First-principles data

Within DD-PBE0 on HSE06 geometries, Li on Ga's site in wurtzite GaN in P63mc (charge +1, spin 3/2, about Cs symmetry, nucleus: Ga with 4 N at 1.92 to 1.96 Å, 3.84 Å from the atom with the most spin, mean of 3 alike) (remark: a lower, rearranged state exists; the ground state is unsure) is found to have a quadrupole coupling eQVzz/h of ⁶⁹Ga of -9.28 MHz and a net spin on the atom (in its Voronoi cell) of -0.002 electrons.